Calculated properties

an As dangling bond backed by one each of As, Ga and In, with a SH group added, near the interface of Al2O3 on As-terminated In0.5Ga0.5As(001) (1.3 Å into the In0.5Ga0.5As from interface 2, the lower As-terminated (001) face of In0.5Ga0.5As against Al2O3) was studied in r²SCAN (remark: one site in one model; the site was built around H, so may be tight; a lower structure may be missing; the passivant also bonds to other atoms; a nearby site is lower; a lower state of another sort isn't counted; not checked against measurements), where its passivation reaction energy (negative if exothermic) exchanging atoms with orthorhombic S8 and H2 molecules (Fermi level at mid-gap of In0.5Ga0.5As) equals -0.32 eV and its defect passivation reaction energy from H2S evolving 1/2 H2, exothermic negative, EF at midgap of In0.5Ga0.5As equals -0.04 eV.

Within r²SCAN, Mn solute at the fcc Cu Σ3 (112)[1-10] STGB (1.6 solute atoms per nm²) (remark: this method missed its lab check) is found to have a min. E_seg, E(most stable segregation site) − E(most stable site in bulk Cu) of -0.15 eV.

Within r2SCAN+rVV10, the band of the symmetric C-H stretch of CH3 bonded to Al (one mode per cell) at the reacting site after the step O-SiMe3* + AlMe2(OiPr) → O-AlMe(OiPr)* + SiMe4 (earlier: SiMe3(NMe2) binds at O-H and loses NMe2 as HNMe2) on (101) surface of α-cristobalite SiO2 with 4.9 Q³ silanols/nm² (1.6 nm² cell) (remark: not checked against measurements; the product may have lower forms) is found to have an IR intensity per cell with the field normal to the surface of 2.2 km/mol.

Within rev-vdW-DF2, a 6-atom Pt cluster on β-Si3N4(10-10) with 4.5 NH2 and 4.5 NH per nm² (lowest form found, unreacted with the surface) (remark: the same calculation in r2SCAN+rVV10 missed its lab check; an atom lies within the surface; a lower flat form between the capping groups may have been missed; rests on an intact structure that is metastable against reacting with the surface; the flat form isn't level) is found to have an energy gain per atom on clustering of isolated adatoms (positive if clustering is favourable) of 1.51 eV.

InAlP2 (P-4m2) with a substitutional Si concentration of 3.4×10²⁰/cm³ (3.12% of Al lattice sites) (ordered alloy, periodic array of neutral dopants, at the undoped r2SCAN lattice, no spin-orbit coupling) was studied in TASK on r2SCAN geometries (remark: not checked against measurements; the sampled k-points may miss some valleys), where its EF − E_CBM equals 0.035 eV.

Within r²SCAN, decohesion at a (10-10) layer of interstitial hydrogen atoms in GaN (No. 186) (wurtzite structure, 3.02 H per nm² or 1 per 2 primitive cells of the plane, neutral cell, cut between atomic planes 1.84 Å apart, with Ga and N outermost on both sides) is found to have an unrelaxed separation energy at an opening displacement of 0.25 Å of 0.364 J m-2, an unrelaxed separation energy at an opening displacement of 0.45 Å of 0.893 J m-2, an unrelaxed separation energy at an opening displacement of 0.65 Å of 1.432 J m-2, an unrelaxed separation energy at an opening displacement of 0.9 Å of 2.010 J m-2, an unrelaxed separation energy at an opening displacement of 1.4 Å of 2.684 J m-2 and an unrelaxed separation energy at an opening displacement of 2.2 Å of 3.021 J m-2.

A Si atom (in C4H12NSi; bonded to 2 H and N, and to Si of the surface) of the adsorbed product of the step Si-H* + SiH2(NEt2)2 → Si-SiH2(NEt2)* + HNEt2 on Si0.5Ge0.5(100)(2×1) surface with one hydrogen atom bonded to each end of every dimer (coverage 0.82 per nm²) was studied in PBEsol ΔSCF on r2SCAN+rVV10 geometries (remark: not checked against measurements; one random arrangement of the alloy; the product may have lower forms), where its Si 2p3/2 BE shift relative to Si with 2 H and 2 N neighbors in free SiH2(NEt2)2 molecules equals -1.20 eV.

Within LDA, wurtzite ZnO doped with 25% Cd on the cation sites ((0001) film at +3% biaxial strain, one quasi-random Zn36Cd12O48 cell, lowest unconstrained path found for polarization reversal in 48 formula units) (remark: not checked against measurements) is found to have a ΔEsw (switching barrier) of 44.7 meV per formula unit.

one Br atom on free-standing monolayer 1H-WSe2 with two Se vacancies, one in each face and as close as they can be was studied in rev-vdW-DF2 on r2SCAN+rVV10 geometries (remark: r2SCAN+rVV10 missed the one such barrier measured; bonds of the sheet break open; new bonds form within the sheet; an electronic state is unsure; partly strain, at r2SCAN+rVV10's lattice constant), where its relative energy ΔE at the permeation TS (vs. free atom) equals 0.52 eV, its energy relative to ½ Br2 at the transition state for passing through equals 1.75 eV and its penetration TS energy referenced to an adatom on the defect-free sheet equals 1.49 eV.

An In atom (bonded to 5 O; 3.37 Å from the defect) at an O vacancy holding two H (charge 0; as two H on metals; the missing O was bonded to 2 In and 2 Ga; nearest metals Ga at 2.2 Å, In at 2.3 Å, In at 2.4 Å, Ga at 2.5 Å and In at 3.4 Å) in a-InGaZnO (In:Ga:Zn = 2:3:1) was studied in LAK on r2SCAN geometries (remark: such values missed their lab check, which had only other elements; a learned potential made the glass), where its QCC C_Q for In-115 equals 233 MHz.

In on a lattice site paired with Zn on a lattice site (In_Si–Zn_Si) in Si (in its lowest form at each charge) was studied in r²SCAN, where its V_rel (q = -1, EF = VBM) equals 12.7 Å^3, its trace of the relaxation volume tensor for q = -1, EF at the CBM equals 15.5 Å^3, its dΔE_f/dε for (001) in-plane biaxial strain (positive in tension), q = -1, εF = 0 at the VBM equals -97 meV/%, its strain sensitivity of the defect formation energy under [110] uniaxial tensile stress, signed minimum over orientations (q = -1, Fermi level at VBM) equals -100 meV/% and its max. dE_f/dε over orientations (uniaxial stress ∥ [110], tensile ε > 0, q = -1, EF = E_VBM) equals 9 meV/%.

the reaction Al(C2H5)Cl* → Al(C2H5)* + Cl* on Al-terminated D023-ZrAl3(110) was studied in RPBE//rev-vdW-DF2 (remark: this method puts whole depositions too far uphill), where its surface reaction energy ΔE, each adsorbate in its own cell equals -0.13 eV.

Ag on Hf's site in HfZrO4 (Pc) (net spin 1 μB at charge -2 and 0 μB at charge -3) was studied in HISS (remark: such barriers missed their lab check, and real ones can be far lower), where its classical electron-capture energy barrier from the crossing of the configuration-coordinate curves, initial charge -2 equals 0.78 eV and its non-radiative electron-capture barrier by Marcus theory, starting from charge state -2 equals 0.79 eV.

cyclo[CHCHCHCHCHCHCHCH] adsorbed on Al/Cu-terminated η2-CuAl(001) (axes b < c < a) was studied in r2SCAN+rVV10//rev-vdW-DF2 (remark: the same calculation in rev-vdW-DF2 missed its lab check on binding energies), where its adsorption Gibbs free energy ΔG_ads(T, p) at T = 200 °C and p = 10 Pa, harmonic approximation equals -1.32 eV, its adsorption Gibbs free energy ΔG_ads(T, p) at T = 300 °C and p = 10 Pa, harmonic approximation equals -1.05 eV and its adsorption Gibbs free energy ΔG_ads(T, p) at T = 400 °C and p = 10 Pa, harmonic approximation equals -0.77 eV.

NH2NH adsorbed on the Ir(100) surface was studied in rev-vdW-DF2, where its shortest N–Ir bond length between adsorbate and surface equals 2.05 Å, its intra-adsorbate N–H bond length equals 1.03 Å and its intra-adsorbate N–N bond length equals 1.47 Å.

Within r2SCAN on HSE06 geometries, an Ag atom occupying an Al lattice site (Ag_Al) in AlN (charge 0, spin 1, about C1 symmetry, nucleus: Al with 4 N at 1.88 to 1.90 Å, 4.59 Å from the atom with the most spin) is found to have an aluminum-27 nuclear quadrupole coupling eQV_zz/h of 3.07 MHz and a spin density integrated over the atom's Voronoi cell of 0.000 electrons.

Within ωB97M-V//PBE0-D3(BJ), the gas-phase reaction HfI4 + NH3 → HfI3(NH2) + HI (remark: not checked against measurements) is found to have a Gibbs energy change on reaction at 500 K and 1 bar of 33 kJ/mol and a Gibbs energy change on reaction at 700 K and 1 bar of 24 kJ/mol.

a free-standing (100) slab of cubic (Fm-3m) ZrO2 with 6 cation layers (with 1 H2O taken up on each face per 26 Å² cell) was studied in LDA on r2SCAN+rVV10 geometries (remark: the same calculation in r2SCAN+rVV10 missed its lab check; the film left that phase as it relaxed, and what it became depends on the search; the bare film was held to its symmetry), where its integral adsorption energy per H2O, starting from the uncovered film (negative for exothermic uptake) equals -3.814 eV.

Within PBEsol on r2SCAN+rVV10 geometries, anatase TiO2 co-doped with 1 In on Ti and 1 F on O sites per 16 formula units (lowest arrangement found, stress-free, space group Pmm2, the ideal anatase cell's axes a ≤ b) (remark: not checked against measurements) is found to have a site-averaged aa component of the Ti Born effective charge tensor of 6.29 e, a mean Born charge of titanium in the b direction of 6.48 e, a mean Born effective charge Z*cc of Ti of 5.60 e, a site-averaged aa component of the In Born effective charge tensor of 3.60 e, a mean Born charge of indium in the b direction of 3.87 e and a mean Born effective charge Z*cc of In of 3.94 e.

Within PBEsol on rescaled r2SCAN geometries, a free-standing (111) slab, 0.39 nm thick, of CTa (No. 225) (3 atomic layers, both faces Ta-terminated) (remark: this method missed its lab check on elements' work functions) is found to have a workfunction ϕ of 4.85 eV.

An O atom (bonded to 2 In and 2 Zn; 2.87 Å from the defect) at an O vacancy (charge +2; the missing O was bonded to 1 In and 2 Ga; nearest metals In at 2.2 Å, Ga at 2.4 Å, Ga at 2.8 Å, Ga at 2.9 Å and Zn at 3.0 Å) in a-InGaZnO (In:Ga:Zn = 1:3:2) was studied in r²SCAN (remark: not checked against measurements; a learned potential made the glass; without the cell's charged background, about 0.2 eV higher per unit of positive charge; with the core hole its sign may differ), where its initial-state ΔBE(O 1s) vs. the O mean in the defect-free film equals -0.30 eV and its O 1s BE shift (initial state only, same atom, defective minus pristine) equals 0.23 eV.

subsurface O interstitial in Pd(111) (the most weakly bound atom of an adsorbed layer of 10.1 O atoms/nm² (6 per cell), with the others left on the surface, most stable site 2.15 to 4.3 Å deep) was studied in BEEF-vdW on rescaled rev-vdW-DF2 geometries (remark: the same calculation in rev-vdW-DF2 missed its lab check on pure metals), where its energy difference ΔE with respect to O at the surface adsorption site equals 0.52 eV.

Within r²SCAN, lanthanum interstitial in amorphous Ta75Si25 (relaxed from the largest voids, mean over sites) (remark: this method missed its lab check; a learned potential made the glass; other atoms move most in some hops; single hops understate the barrier to diffusion) is found to have an energy barrier of the most facile single hop of 2.27 eV and an insertion energy at the transition state of the easiest hop, with respect to bulk La of 5.49 eV.

Within HSE, a vanadium atom occupying an Al lattice site in AlInP2 (No. 115) (with the pure elements as reservoirs) (remark: a hybrid suits this metal reservoir poorly; not checked against measurements) is found to have an energy of defect formation with the Fermi level at the gap centre of 0.49 eV, an equilibrium charge state for a mid-gap Fermi level of 0.00 e, an E_form at the VBM (q = 0) of 0.49 eV and an E_form at the VBM (q = -1) of 2.03 eV.